Computed values

When Li5SbO5 in C2/c, no. 15 is calculated with DFT-r2SCAN, the theoretical density is 3.43 g/cm^3 and the cohesive energy (E_coh) is 4.21 eV per atom.